Calculated properties

At the r²SCAN level, Cs3 H4 K1 (Cmmm, orthorhombic) shows a formation energy of -0.25 eV atom⁻¹.

According to PBEsol, Mg1 N2 W1 (P63mc, hexagonal) has a formation energy of -0.72 eV atom⁻¹.

At the PET-OMAD-S (machine-learned potential) level, VMo2B2 (P4/mbm) shows a formation energy of -0.62 eV atom⁻¹.

At the PET-OMAD-S (machine-learned potential) level, C2 Lu4 Sb1 Sn1 (P-6m2, hexagonal) shows a formation energy of -0.64 eV atom⁻¹.

At the r2SCAN+rVV10 level, Na2 Rb2 S1 Se1 (P4mm, tetragonal) shows a formation energy of -1.02 eV atom⁻¹.

According to PET-MAD-S 1.6 (machine-learned potential), La1 Mg2 P3 Zn1 (P63/mmc, hexagonal) has a formation energy of -1.01 eV atom⁻¹.

According to PET-MAD-S 1.6 (machine-learned potential), La2 Zn1 (Cmcm, orthorhombic) (remark: doubtful: it relaxed to a cell whose proportions differ from the given one's by over 8%) has a formation energy of -0.21 eV atom⁻¹.

At the SevenNet-l3i5 (machine-learned potential) level, Cs2PdCuCl6 (I4/mmm) shows a formation energy of -1.18 eV atom⁻¹.

At the AM05 level, La3CuO6 (P2/m) shows a formation energy of -2.73 eV atom⁻¹.

According to RPA@r2SCAN, C1 Hf2 N3 Ti2 (Imm2, orthorhombic) has a formation energy of -1.60 eV atom⁻¹.

At the r²SCAN level, Ge3 S1 Te2 (Cm, monoclinic) shows a formation energy of -0.07 eV atom⁻¹.

At the AM05 level, Cu2 Hf1 Rb2 S4 (C222, orthorhombic) (remark: doubtful: it includes the strain energy of another functional's geometry) shows a formation energy of -1.01 eV atom⁻¹.